First-principles data

- post-perovskite MgGeO3, point defect Ta_Mg, on 1 of 6 sublattice sites: PBEsol (remark: doubtful) total magnetic moment per cell 0.332 μ_B, maximum site-projected spin moment 0.081 μ_B